| Formula | Space group | System | Method | Result |
|---|---|---|---|---|
| NaBa3TaO6 | R-3c | H_i | r2SCAN with HSE06 band edges | (+1/-1) transition level above the valence band 3.27 eV; (+1/-1) transition level below the conduction band 1.66 eV |
| HfN0.733C0.267 | Fm-3m | chemically disordered alloy | r2SCAN | mean separation between nearest-neighbor hafnium and nitrogen atoms 2.28 angstrom; mean separation between nearest-neighbor hafnium and carbon atoms 2.26 angstrom |